| compound | symmetry | case | functional | remark | E_surf [J m-2] |
|---|---|---|---|---|---|
| pyrochlore La2Ti2O7 | - | (110) slab | r2SCAN | - | 1.38 |
| Sr8Hf3Ge5O24 | Pm-3m | (310) slab | r2SCAN | - | 1.56 |
| CuMg3AlTe5 | P21 | (101) surface | r²SCAN+rVV10 | - | 0.39 |
| Hf2ZrAlN | Cmcm | (131) slab | r2SCAN | - | 2.19 |
| B2 HfNi | - | (210) slab, non-spin-polarized | r2SCAN | - | 2.12 |
| CsSc2ZrTe2 | P4/mmm | (001) slab, different surface termination | r2SCAN | may be polar | 0.57 |
| Sc2Ru4SnTe | P4/mmm | (113) slab | r2SCAN | - | 1.93 |
| Nb7MoCo8Sn8 | F-43m | (210) slab, non-spin-polarized | r2SCAN | - | 2.33 |
| InAlAs2 | R3m | (11-20) surface | r²SCAN+rVV10 | - | 0.77 |
| ordered W0.8Mo0.2 | I4/mmm | (110) slab | r2SCAN | - | 3.42 |
| ZrGa2 | P6_3/mmc | (10-10) slab | r2SCAN | - | 1.51 |
| InSeF | C2/m | (100) slab | r²SCAN+rVV10 | - | 0.14 |
| YZr2N3 | P-3m1 | (10-12) slab | r2SCAN | - | 1.45 |
| Rh | Fm-3m | (100) slab | r2SCAN | - | 2.66 |
| Ba6RuPo2 | Fm-3m | (110) surface | r²SCAN+rVV10 | - | 0.33 |
| NbSbO5 | Cc | (111) surface | r²SCAN+rVV10 | may be polar | 1.46 |
| η-Fe2C | - | (210) slab | r2SCAN | - | 2.12 |
| Ca7Cu8ZnO16 | P4mm | (101) slab | r2SCAN | perhaps lowered by a distortion | 1.04 |
| Cu3AuI4 | P-43m | (311) slab | r²SCAN+rVV10 | - | 0.24 |
| In4Sb3Se | I-42m | (111) surface | r²SCAN+rVV10 | - | 0.41 |
| TbFeAl2 | Cmcm | (010) slab | r2SCAN | - | 1.20 |
| NaAlO2 | Pnma | (001) slab | r²SCAN+rVV10 | - | 0.81 |
| CaNd2Os3Si9 | I4mm | (116) slab | r2SCAN | - | 1.46 |
| BiZnO2Cl | P4mm | (001) slab | r2SCAN | may be polar | 0.60 |
| TbIrSi | Pnma | (112) surface | PBEsol | - | 1.67 |
| ordered ZnIBr0.5Cl0.5 | Cmc2_1 | (130) slab | r2SCAN | - | 0.10 |
| BaCu4O4 | P4/nbm | (001) slab | r2SCAN | - | 0.60 |
| Sr2SiO4 | Pnma | (100) slab | r2SCAN | - | 1.02 |
| Tm3Bi13O24 | P1 | (1-10) surface | r2SCAN | - | 0.56 |
| InTh5Te4 | Pmma | (100) surface | r²SCAN+rVV10 | - | 1.07 |
| Pt5Al3 | Cmmm | (010) slab | r2SCAN | - | 1.87 |
| LiCd2AlTe4 | I-4 | (102) slab | r2SCAN | - | 0.33 |